DFT results

| compound | space group | case | experiment | method | result |
|---|---|---|---|---|---|
| theta-Al₂O₃ | - | - | band gap = 7.4 eV (θ) | MS1 | calculated widest band gap in the vicinity of the Fermi level 5.491 eV; calculated energy of the lowest unoccupied state relative to the highest occupied state 5.491 eV |
| RuCuO₄ | No. 30 | neutral vacancy on the O sublattice (next to 2 Cu and 1 Ru), 24-atom cell | - | HISS | near-Fermi-level density of states (DOS, window half-width ≈ 0.4 eV) 0.277 states/eV per atom |
| (010) ordered Ga₀.₈Al₀.₂As surface | No. 8 | 4.0 Å film | - | PBEsol | ionization energy 5.34 eV |
| TaNbP2 | C2 | - | - | r2SCAN | lattice constant a 4.703 Å; length of lattice vector b 11.48 Å; c-axis length 7.434 Å |
| ordered In₀.₆Ga₀.₄As₀.₈Sb₀.₂ | No. 160 | - | - | PET-OMat-S (machine-learned potential) | frequency of the lowest Γ-point optical mode (negative values denote imaginary frequencies) 20.48 cm-1 |
| Mo₂W₂ReS₉Te | No. 8 | - | - | r²SCAN+D3(BJ) | density 6.815 g/cm³; ⟨d_NN⟩ 2.412 Å; lattice constant a 18.06 Å; length of lattice vector b 3.234 Å; c-axis length 9.727 Å; lattice angle β of the conventional cell 94.52 deg |
| (110) TaPt₈ surface | No. 139 | 11.8 Å film | - | r2SCAN | ⟨d_NN⟩ 2.706 Å; film thickness t from the outermost nuclear positions 9.816 Å; shortest interatomic contact 2.664 Å |
| LaCoGa₆ | No. 123 | neutral vacancy on the Ga sublattice (next to 2 Co and 3 Ga), 32-atom cell | - | r²SCAN+rVV10 | near-Fermi-level density of states (DOS, window half-width ≈ 0.4 eV) 0.445 states/eV per atom |